Calculated properties

compound, space group, method, elastic constant C12 [GPa], elastic constant C13 [GPa], measured
YB6, Pm-3m, optB86b-vdW, 31.3, 31.3, -
rock salt NaBr, -, LAK, 11.5, 11.5, "C12 = 9.7 GPa (rock-salt, single crystal, 293 K)"